Computed values

| Formula | Symmetry | Method | Result |
|---|---|---|---|
| Rh₂Ni₅O₈ | P1̄ | r²SCAN+U | maximum local magnetic moment 1.68 Bohr magnetons; saturation magnetization 0.00 T; energy change from FM to the most stable non-FM ordering -46 meV per magnetic atom |
| Hf2Zr2WC5 | P63/mmc | r²SCAN | net spin moment 0.0 Bohr magnetons per atom |